LiZrPdAl in F-43m | r²SCAN | conduction-band effective mass 1.00 mₑ
Sr2Au3Sn6 in P-62m | r²SCAN | bulk modulus K 59 GPa
YRu2SiC in Cmcm | r²SCAN | first-neighbor distance r(Ru–C) 1.86 Å | first-neighbor distance r(Ru–Si) 2.46 Å | first-neighbor distance r(Y–C) 2.66 Å
PbCd(CO3)2 in R-3 | r²SCAN | energy separation between the two highest valence bands 0.35 eV
AlGe in Imm2 | r²SCAN | ⟨ε_2^inter⟩ (800–2500 nm) 3.5
La5Ni2Au2 in Cmce | r²SCAN | Bader partial charge averaged over La sites 1.19 e | Bader partial charge averaged over Ni sites -1.41 e | Bader partial charge averaged over Au sites -1.57 e
Mn2RuTe6 in P-31m | r²SCAN+rVV10 | first-neighbor distance r(Ru–Te) 2.66 Å | first-neighbor distance r(Mn–Te) 2.71 Å
FrCmPo2 in R-3m | r²SCAN+rVV10 | distance to the convex hull 0.0 meV/atom | mass per unit volume 8.42 g/cm³ | total magnetic moment 0.00 μB per formula unit | ΔE_f with SOC -1.179 eV/atom
CaPuCl6 in R-3 | r²SCAN+U | Pu magnetic moment 3.87 μB
NaBe2In3F8 in P-3m1 | r²SCAN | conduction-band effective mass 0.50 mₑ
Y2AmF8 in C2/m | r²SCAN | magnetization M 0.6 μ_B/atom
YTi4Rh5 in P4/mmm | r²SCAN | Y 4d PDOS per atom integrated over occupied states 2.1 | Y 4d-band center vs. E_F (occupied states) -2.14 eV | Ti 3d PDOS per atom integrated over occupied states 2.7 | Ti 3d-band center vs. E_F (occupied states) -2.93 eV | Rh 4d PDOS per atom integrated over occupied states 8.3 | Rh 4d-band center vs. E_F (occupied states) -3.41 eV
Cs3Na3CdBr8 in R-3m | r²SCAN+rVV10 | Na NQCC (absolute value) 0.752 MHz | highest NQR transition frequency for Na 0.376 MHz | EFG tensor eigenvalue V_zz for Cd 1.38 ×10²¹ V/m² | electric field gradient asymmetry η at the cadmium nucleus 0.00
CaYMg2 in P4/mmm | r²SCAN | L* value 76 | CIELAB a* (+ red, − green) 1 | CIE 1976 b* coordinate -2 | chroma C* 2
Sr2Ti6O11N2 in Cm | r²SCAN | band gap pressure coefficient -2.7 meV/GPa | calculated derivative of the band gap with respect to ln V 0.37 eV | calculated change in the smallest direct energy gap per unit volumetric strain 0.21 eV | bulk modulus 138 GPa
CaPd2In2 in P2_1/m | r²SCAN | ΔE_f -0.7 eV/atom
BaPd2Zn9 in I4_1/amd | r²SCAN | interband contribution to ε_2 at 3 eV 11 | interband contribution to ε_2 at 5 eV 4.5
CrMnCo4 in C2/m | r²SCAN | V/N 12 Å3/atom
La6Ir2TeSe3 in C2/m | r²SCAN+rVV10 | L* value 60 | CIELAB a* (+ red, − green) -3 | CIE 1976 b* coordinate -10 | chroma C* 11
Sr4Se3S in P4/mmm | r²SCAN+rVV10 shifted to the HSE06 gap | direct optical absorption onset E_onset at 1 μm⁻¹ 3.65 eV | calculated absorption onset energy minus bandgap 0.55 eV | direct optical absorption onset E_onset at 10 μm⁻¹ 3.85 eV | α at 589 nm (direct transitions only) 0.00 per μm | ideal solar conversion efficiency of a 0.5 micron thick PV cell without phonon-assisted absorption 0.8 %
YPd3Cu2 in P6/mmm | r²SCAN | Y 4d PDOS per atom integrated over occupied states 1.8 | Y 4d-band center vs. E_F (occupied states) -2.80 eV | Pd 4d PDOS per atom integrated over occupied states 9.4 | Pd 4d-band center vs. E_F (occupied states) -3.01 eV | Cu 3d PDOS per atom integrated over occupied states 9.7 | Cu 3d-band center vs. E_F (occupied states) -2.72 eV
CdZnTeSe in R3m | r²SCAN+rVV10 | Te 5p PDOS per atom integrated over occupied states 5.1 | normalized first moment of the occupied Te 5p projected density of states about the VBM -2.20 eV | Se 4p PDOS per atom integrated over occupied states 5.2 | normalized first moment of the occupied Se 4p projected density of states about the VBM -2.49 eV
LiPaU2S4 in P2/m | r²SCAN | ΔE_f -1.7 eV/atom
Zn2Ga3Al6 in R-3m | r²SCAN | partial DOS of Zn 3d states at E_F per eV and Zn atom 0.014 | partial DOS of Ga 4s states at E_F per eV and Ga atom 0.12 | partial DOS of Ga 4p states at E_F per eV and Ga atom 0.22 | partial DOS of Al 3p states at E_F per eV and Al atom 0.24
C8H18N4O6 in P2_1/c | r²SCAN+rVV10 | average Bader volume of C 6.5 Å^3 | average Bader volume of H 5.0 Å^3 | average Bader volume of O 15.7 Å^3 | average Bader volume of N 13.0 Å^3
La6Se5S in C2/m | r²SCAN+rVV10 | unscreened Drude ħω_p 4.26 eV | minimum unscreened plasma energy over polarizations 3.92 eV | lowest bulk plasmon energy 11.50 eV | LSPR quality factor −ε′/ε″ (λ = 633 nm) 0.75 | solar absorptivity of the opaque material 42 % | VLT (10 nm film) 73 %
BaZnOTe in P63mc | r²SCAN+rVV10 | EFG tensor eigenvalue V_zz for Ba 12.8 ×10²¹ V/m² | electric field gradient asymmetry η at the barium nucleus 0.00 | Ba NQCC (absolute value) 72.9 MHz | highest NQR transition frequency for Ba 36.5 MHz | EFG tensor eigenvalue V_zz for Zn -7.28 ×10²¹ V/m² | electric field gradient asymmetry η at the zinc nucleus 0.00
Fe4NiIr7 in P-3m1 | r²SCAN | average Bader volume of Fe 10.2 Å^3 | average Bader volume of Ni 10.4 Å^3 | average Bader volume of Ir 15.6 Å^3
PuNiP in P63/mmc | HSE06 | calculated E_g 0.0 eV
Li4V(BO3)2 in Pnnm | r²SCAN+U | conduction-band effective mass 0.63 mₑ
WFeGe in F-43m | r²SCAN | ΔE_f 0.0 eV/atom
C15H17NO2 in P2_1 | r²SCAN+rVV10 | first-neighbor distance r(C–H) 1.08 Å | first-neighbor distance r(C–O) 1.22 Å | d_NN(C–C) 1.33 Å | first-neighbor distance r(C–N) 1.37 Å